Simulation summary

trigonal Bi$_3$GeSbTe$_7$ in P3m1, #156 ((0001) in-plane biaxial strain of -3%) was studied in rev-vdW-DF2, where its unit-cell edge length a equals 4.236 Å, its lattice parameter c equals 24.65 Å, its density equals 7.430 g/cm³, its mean nearest-neighbour (NN) spacing equals 3.039 Å, its min. Ge–1NN distance equals 2.973 Å and its distance from Ge to its farthest first-shell neighbor equals 2.980 Å.
Within MACE-MPA-0 (machine-learned potential), Ca2TiSnO6 in Pmm2 is found to have a lowest optical phonon frequency at Γ (imaginary shown as negative) of 54.91 cm-1.
Within DFT-PBE, HgZnSe2 in P63mc is found to have a density of 6.501 g/cm³, a mean nearest-neighbour (NN) spacing of 2.545 Å, a unit-cell edge length a of 4.233 Å, a lattice parameter c of 13.96 Å and an average nearest-neighbor distance at the 4-coordinate Se site of 2.605 Å.
rhombohedral O$_6$Sn$_2$TiZr in R3m, #160 was studied in MACE-MPA-0 (machine-learned potential), where its volume equals 14.4 Å³ per atom.
orthorhombic Co$_7$Ni in Pmm2, #25 was studied in PET-OMat-S (machine-learned potential) (remark: without LO-TO splitting), where its highest-frequency Γ mode without LO–TO splitting equals 273 cm-1.
orthorhombic Co$_2$Rh$_2$Ru$_2$TaTi in Pmmm, #47 ((001) in-plane biaxial strain of +1.2%) was studied in DFT-PBEsol, where its unit-cell edge length a equals 3.734 Å, its length of lattice vector b equals 3.827 Å, its lattice parameter c equals 7.449 Å, its density equals 11.77 g/cm³, its mean nearest-neighbour (NN) spacing equals 2.629 Å and its min. Ta–1NN distance equals 2.657 Å.
Within DFT-PBE, orthorhombic N$_2$TaW in Pmm2, #25 ((100) in-plane biaxial strain of -3%) is found to have a distance from W to its farthest first-shell neighbor of 2.192 Å and an out-of-plane strain normal to (100) of 1.587 %.
hexagonal S$_2$W in P6$_3$/mmc, #194 (+4.5% uniaxial deformation along [1$\bar{1}$00]) was studied in PBE+D3(BJ), where its lowest optical phonon frequency at Γ (imaginary shown as negative) equals 27.27 cm-1.
monoclinic Mg$_2$NiO$_{10}$Zn$_7$ in Cm, #8 was studied in DFT (r2SCAN), where its largest local spin magnetic moment μ$_{spin}$ equals 1.630 Bohr magnetons.
rhombohedral Ga$_4$SSe$_2$Te in R3m, #160 ((0001) in-plane biaxial strain of -1.2%) was studied in PBE+D3(BJ), where its volume equals 24.6 Å³ per atom.
Within PBE+D3(BJ), Sb4S3Te3 in C2/m (+2.4% uniaxial strain along [001], other dimensions held) is found to have a strain energy of 3.334 meV atom⁻¹ and a longitudinal stress in uniaxial tension (+) or compression (−) of 1.586 GPa.
Within DFT-PBE, orthorhombic O$_6$Pb$_2$SnTi in Pmm2, #25 is found to have a harmonic mean of the directional hole effective masses of 0.617 mₑ.
hexagonal HfNi$_2$Sb in P6$_3$/mmc, #194 was studied in MACE-MPA-0 (machine-learned potential), where its volume equals 15.9 Å³ per atom.
Within DFT-PBEsol, a sheet of TiSeTe is found to have a ΔH$_f$ of -0.91 eV per atom.
Within DFT-PBE, L12 FeNi$_3$ is found to have a density of electronic states g(E) within roughly 0.2 eV on either side of the Fermi level of 0.710 states/eV per atom, a spin polarization P close to the Fermi level of -57.89 % and a largest local spin magnetic moment μ$_{spin}$ of 2.840 Bohr magnetons. Experiment gives FeNi3 (Pm-3m) an ordered moment of 3.1 μB (single crystal, for Fe, 300 K, atomically ordered, neutron scattering).
Within DFT-PBEsol, orthorhombic C$_2$GeSi$_2$Sn in Imm2, #44 (9 GPa) is found to have a density of electronic states g(E) within roughly 0.2 eV on either side of the Fermi level of 0.224 states/eV per atom.
Within optB88-vdW, tetragonal Hf$_3$O$_8$Ti in P$\bar{4}$m2, #115 (remark: doubtful: it includes the strain energy of another functional's geometry) is found to have a ΔH$_f$ of -3.66 eV per atom.
trigonal Bi$_2$Sn$_3$ in P$\bar{3}$m1, #164 was studied in DFT-PBE (remark: doubtful), where its density of electronic states g(E) within roughly 0.2 eV on either side of the Fermi level equals 0.447 states/eV per atom.
Within DFT-PBEsol, tetragonal CMnY in P4/nmm, #129 is found to have a volume of 14.5 Å³ per atom.
Within DFT (LDA), orthorhombic AgPt$_3$ in Cmmm, #65 (remark: doubtful) is found to have a mean Fermi velocity ⟨v$_F$⟩ of 4.590 10⁵ m/s.
Within PET-MAD-S 1.6 (machine-learned potential), orthorhombic Li$_2$Pt$_5$Zn$_5$ in Cmm2, #35 ((001) in-plane biaxial strain of -1%) is found to have a strain energy of 2.109 meV atom⁻¹ and a mean in-plane stress σ$_∥$ (positive = tensile) of -2.026 GPa.
T′-Nd2CuO4 in I4/mmm was studied in DFT (r2SCAN) (remark: doubtful: it includes the strain energy of another functional's geometry), where its ΔH$_f$ equals -2.76 eV per atom.
Within DFT-PBE, a sheet of WMoSe4 (+1.5% uniaxial strain in its plane, at right angles to a shortest lattice vector) is found to have a calculated min. direct gap of 1.403 eV.
trigonal CHfNNb in P3m1, #156 was studied in PET-OMAD-S (machine-learned potential), where its modulus of rigidity (Hill average) equals 118.6 GPa, its VRH-averaged elastic modulus E equals 307.6 GPa, its C$_{11}$ equals 432.5 GPa, its C$_{12}$ equals 147.8 GPa, its C$_{13}$ equals 125.8 GPa and its C$_{33}$ equals 624.1 GPa.
orthorhombic InN$_5$Sc$_4$ in Immm, #71 ((100) in-plane biaxial strain of +0.75%) was studied in PET-OMat-S+D3(BJ) (machine-learned potential), where its volume equals 11.6 Å³ per atom.
trigonal Al$_2$C$_4$Nb$_3$Ti$_3$ in P$\bar{3}$m1, #164 ((10$\bar{1}$0) in-plane biaxial strain of +3%) was studied in SevenNet-l3i5 (machine-learned potential), where its strain energy equals 23.35 meV atom⁻¹ and its mean in-plane stress σ$_∥$ (positive = tensile) equals 9.153 GPa.
tetragonal Al$_2$LaO$_6$Y in P4/mmm, #123 was studied in RPBE (remark: doubtful: it includes the strain energy of another functional's geometry), where its ΔH$_f$ equals -3.11 eV per atom.
orthorhombic BCr (uniaxial strain ∥ [010]: +2%, transverse dimensions constant) was studied in DFT (r2SCAN), where its mean nearest-neighbour (NN) spacing equals 1.964 Å, its min. B–1NN distance equals 1.777 Å and its distance from B to its farthest first-shell neighbor equals 1.777 Å.
cubic CaF$_6$MgRb$_2$ in Fm$\bar{3}$m, #225 (uniaxial strain ∥ [001]: +1%, transverse dimensions constant) was studied in HSE06@PBE, where its calculated min. direct gap equals 8.849 eV.
Within DFT-PBE, trigonal Pt$_2$Ru$_3$ in P$\bar{3}$m1, #164 (in the unit cell of Ru$_3$Ni$_2$) is found to have a mean nearest-neighbour (NN) spacing of 2.402 Å and an average nearest-neighbor distance at the 11-coordinate Pt site of 2.558 Å.
Within PBE+D3(BJ), B3Al2Sb5 in C2 (remark: doubtful: it includes the strain energy of another functional's geometry) is found to have a ΔH$_f$ of 0.29 eV per atom.
Within WC, Fe2PtPdNi4 in Pmmm is found to have a magnetic moment per atom of 1.17 Bohr magnetons per atom.